Within DFT (r2SCAN), C10H8ClNO2S (P-1) is found to have a calculated band gap of 4.21 eV.
Within rev-vdW-DF2, SnMoSe4 (Cm) is found to have a volume of 23.2 Å³/atom.
Within DFT (r2SCAN), ordered In0.6Al0.3Ga0.1P (Pm) (-4.5% (100) biaxial strain) is found to have a volume of 22.1 Å³/atom.
Within DFT (PBEsol), sodium bismuth titanate (P4mm) is found to have a hole mass (harmonic mean over directions) of 0.525 m_e.